Simulation summary

Task: estimate the DFT (LDA) result for Mo3NbV8 (space group No. 115) (remark: doubtful: it includes the strain energy of another functional's geometry).
Answer: ΔH_mix relative to NbV2 (Fd-3m) and MoV2 (Fd-3m) -15.57 meV atom⁻¹

Q: What does DFT (LDA) give for MoNbV4 (space group No. 119) (remark: doubtful: it includes the strain energy of another functional's geometry)?
A: The ΔH_mix relative to NbV2 (Fd-3m) and MoV2 (Fd-3m) is -24.63 meV atom⁻¹.